DFT results

Task: estimate the r²SCAN+U+rVV10 result for Ruddlesden–Popper Sr$_{2}$FeO$_{3}$F.
Answer: formation energy from the elements -2.93 eV per atom

Task: estimate the r²SCAN+U result for Rb$_{2}$NaMoF$_{6}$ (space group Fm-3m).
Answer: formation energy from the elements -3.03 eV per atom

Q: What does r²SCAN+rVV10 give for HfTeS (space group Cm)?
A: The formation energy from the elements is -1.37 eV per atom.

Q: What does r2SCAN meta-GGA give for NiMnS2 (space group R3m)?
A: The formation energy from the elements is -0.72 eV per atom.

Task: estimate the DFT (PBEsol) result for Ni2Os(CN)6 (space group P-31m, trigonal).
Answer: formation energy from the elements 0.41 eV per atom

Task: estimate the r2SCAN meta-GGA result for VMnB$_{4}$ (space group P6/mmm).
Answer: formation energy from the elements -0.52 eV per atom

Task: estimate the HSE06 hybrid DFT result for LuSc$_{3}$O$_{6}$ (space group R3).
Answer: formation energy from the elements -3.67 eV per atom

Task: estimate the r²SCAN+D4 result for C$_{4}$O$_{2}$S$_{4}$ (space group P2$_{1}$/c).
Answer: formation energy from the elements -0.14 eV per atom

Q: What does r2SCAN meta-GGA give for CrNiAs (space group P-62m)?
A: The formation energy from the elements is -0.34 eV per atom.

Q: What does r2SCAN meta-GGA give for MgRhGa (space group P4/nmm)?
A: The formation energy from the elements is -0.57 eV per atom.

Task: estimate the r2SCAN meta-GGA result for Na$_{2}$LiSn (space group Fm-3m).
Answer: formation energy from the elements -0.16 eV per atom

Task: estimate the DFT (PBE) result for CrO$_{2}$ (space group Pmmn).
Answer: formation energy from the elements -1.79 eV per atom
When CrO2 (P42/mnm) is measured, the formation enthalpy is -598 kJ/mol (298 K).

Task: estimate the r²SCAN+rVV10 result for NaFeS$_{2}$ (space group P1).
Answer: formation energy from the elements -0.83 eV per atom

Q: What does r2SCAN meta-GGA give for V$_{6}$Ge$_{2}$C (space group C2/m)?
A: The formation energy from the elements is -0.41 eV per atom.

Task: estimate the r2SCAN meta-GGA result for Os$_{6}$GaB$_{3}$ (space group P6$_{3}$/mmc).
Answer: formation energy from the elements -0.13 eV per atom

Task: estimate the r2SCAN meta-GGA result for Cs$_{2}$NiO$_{2}$ (space group I4/mmm).
Answer: formation energy from the elements -1.30 eV per atom